Simulation summary

r2SCAN predicts that Cu2Sb-type manganese aluminum germanide (P4/nmm, tetragonal) (+2% biaxial strain in the (110) plane) has a strain perpendicular to the (110) plane of -0.625 %.
PET-OMat-S (machine-learned potential) gives WNb₂TiP₄ (Pmm2, orthorhombic) a mean atomic volume of 16 Å³/atom.